First-principles data

HSE06 on r²SCAN geometries gives Si interstitial at the 30° Shockley partial dislocation in Si (No. 227) (Burgers vector 1/6⟨112⟩, line along ⟨110⟩, glide plane (111), core structure: glide set, with its core atoms paired along the line, one defect per 15.4 Å of line) (remark: the same calculation in r2SCAN missed its lab check) an Eb to the dislocation (Eb > 0 attractive), EF − E_VBM = 0.16 eV of 0.78 eV and an Eb to the dislocation (Eb > 0 attractive), EF − E_VBM = 1.11 eV of 1.64 eV.

PBEsol gives substitutional Mg (Ta site) at the 1/2⟨111⟩ dislocation of edge character in Ta (No. 229) (Burgers vector 1/2⟨111⟩, line along ⟨112⟩, glide plane (110), one defect per 8.0 Å of line) (remark: the same calculation in r2SCAN missed its lab check) a dislocation binding energy Eb (Eb > 0 means attraction) of 0.37 eV.

HSE06 on r²SCAN geometries predicts that substitutional S on the C site at the Si core of the basal 90° Shockley partial dislocation in SiC (No. 186) (4H polytype, Burgers vector 1/3⟨1-100⟩, line along ⟨11-20⟩, glide plane (0001), core structure: glide set, with the double-period reconstruction, one defect per 12.3 Å of line) (remark: the same calculation in r2SCAN missed its lab check in Si) has a segregation energy to the dislocation for charge state +2, sign chosen so that positive means attraction of 1.28 eV, a segregation energy to the dislocation for charge state +1, sign chosen so that positive means attraction of 1.33 eV and a segregation energy to the dislocation for charge state 0, sign chosen so that positive means attraction of 1.59 eV.

r²SCAN on PBEsol geometries predicts that silver solute on a ruthenium site at an edge ⟨a⟩ dislocation on the basal plane of Ru (No. 194) (Burgers vector 1/3⟨11-20⟩, line along ⟨1-100⟩, glide plane (0001), one defect per 9.3 Å of line) (remark: this method missed its lab check in other metals) has a dislocation binding energy Eb (Eb > 0 means attraction) of 1.67 eV.